Simulation summary

Formula & Symmetry & Case & Theory & Remark & Result \\
\hline
α-V$_{2}$Cu$_{2}$O$_{7}$ & - & (100) face & r²SCAN & - & surface energy per unit area 0.52 J m⁻² \\
α-B$_{2}$O$_{3}$ & P3$_{1}$21, trigonal & (01$\bar{1}$1) face & PET-MAD, on structures that it relaxed and DFT didn't & on (01−11), O next to B, H to O & ΔE‡(H$_{2}$O* dissociation, MLIP//MLIP) 0.87 eV; MLIP transition-state energy for H$_{2}$O dissociation on MLIP-relaxed structures -0.21 eV; E$_{ads}$(dissociated H$_{2}$O, adjacent fragments, MLIP//MLIP) -1.03 eV \\
NbZr$_{5}$C$_{5}$ & C2/m, monoclinic & $\mathrm{B_{i}}$ defect & r²SCAN & - & binding energy for single-B insertion 1.30 eV; lattice volume expansion due to a single boron interstitial 3.8 Å³; change in total magnetic moment of the cell on adding one B atom 0.00 μB \\
HfCu$_{2}$Te$_{3}$ & C2/m, monoclinic & $\mathrm{H_{i}}$ defect & the study of a defect (r2SCAN+rVV10, against HSE06's band edges) & - & E$_{f}$(defect) at E$_{F}$ = (E$_{V}$ + E$_{C}$)/2 for the most favorable chemical potentials 1.56 eV \\
GeSiO4 & Cmmm & - & the RPA on two polymorphs (on r2SCAN's orbitals) & - & energy above the other polymorph in the random phase approximation 14 meV per atom \\
PN$_{5}$S$_{3}$F$_{2}$ & R3m, rhombohedral & $\mathrm{Li_{i}}$ defect & the study of a defect (r2SCAN+rVV10, against HSE06's band edges) & - & E$_{f}$(defect) at E$_{F}$ = (E$_{V}$ + E$_{C}$)/2 for the most favorable chemical potentials 0.79 eV; energy to form the interstitial from its elemental reservoir at a mid-gap Fermi level -2.30 eV \\
Pb6SiO8 & F-43m & - & r2SCAN+rVV10 & - & modulus of rigidity (G) 24 GPa; Young's modulus 60 GPa \\
post-perovskite MgGeO$_{3}$ & - & (130) face & r2SCAN+rVV10 & - & surface energy per unit area 1.42 J m⁻² \\
NaBeAs & P4/nmm & - & HSE & - & calculated lowest direct bandgap 2.03 eV; calculated band-gap energy (incl. SOC) 1.86 eV \\
BaBS3 & P1 & - & G0W0 with spin-orbit coupling & - & calculated bandgap energy 3.34 eV \\
Pt$_{4}$Si & Cmmm, orthorhombic & - & r²SCAN & - & modulus of rigidity (G) 69 GPa; Young's modulus 190 GPa \\
Be$_{2}$MgP$_{2}$ & P$\bar{3}$m1, trigonal & (0001) face & the study of adsorption in HSE06 (starting from r2SCAN+rVV10's structures) & - & E$_{ads}$ of CO (HSE06) -0.47 eV \\